DFT results

- tetragonal LaOs₂Cd₂C (space group P4/mmm, no. 123): PET-OMAD-S (machine-learned potential) volume 17.6 Å³/atom
- monoclinic Ba₃Al₂In₄ (space group C2/m, no. 12): HSE density of states within about 0.2 eV of the Fermi level 0.382 states/eV per atom
- monoclinic Rb₂BaSn₂Se₄ (space group C2/m, no. 12): HSE calculated smallest direct gap 1.261 eV
- tetragonal Ce₂AsCl₂I (space group P4mm, no. 99): HSE net magnetic moment 0.32 μB/atom
- monoclinic TlInZn₂Bi₂ (space group Cm, no. 8): mBEEF calculated band gap 0.00 eV
- cubic LuPt₂Al (space group Fm-3m, no. 225): HSE12s density of states within about 0.2 eV of the Fermi level 0.346 states/eV per atom, mean Fermi velocity 9.650 10⁵ m/s
- tetragonal Y₂SiCrO₈ (space group I-4, no. 82), at 2 gigapascals: r²SCAN lattice constant a 4.936 Å, lattice constant c 11.06 Å, density 4.755 g/cm³, mean distance to the nearest neighbour 1.772 Å, shortest distance from Si to its first shell of neighbours 1.653 Å, longest distance from Si to its first shell of neighbours 1.653 Å
- TiNb2Mn3 (space group P4/mmm), +3.6% uniaxial strain along [001]: LDA+SOC largest spin moment on one atom 0.003 μB
- tetragonal Zr₈V (space group I4/mmm, no. 139), (001) biaxial strain, ε∥ = +3%, ε⊥ = 0: r²SCAN (remark: doubtful) energy relative to the unstrained cell 23.98 meV/atom
- In2SnGeTe4 (space group P2/m): PET-OMat-S (machine-learned potential) shear modulus (Hill average) 18.69 GPa, Young's modulus (Hill average) 48.87 GPa, Poisson's ratio (Hill average) 0.307, longitudinal speed of sound in a polycrystal 3.255 km/s, transverse speed of sound in a polycrystal 1.717 km/s, elastic Debye temperature 182.9 K
- SrCa3Pt2Pd (space group R-3m), R-3m order with 50% unlike pairs: r²SCAN formation energy -0.80 eV/atom
- Sr2Rh2Ru (space group Immm): GGA-PBEsol volume 21.8 Å³/atom
- orthorhombic GdWO₄ (space group Cmmm, no. 65): GGA-PBEsol formation energy -2.63 eV/atom
- SrHfN2O8 (space group P-3): MGGAC (remark: doubtful) mean electron effective mass 3.13 m_e
- tetragonal ZrNbMo₂Cr₄C₄ (space group I4mm, no. 107), at 7.5 gigapascals: MS1 density of states within about 0.4 eV of the Fermi level 0.573 states/eV per atom
- K2TaNbO6 (space group P4/mmm): evGW0@r2SCAN calculated smallest direct gap 3.382 eV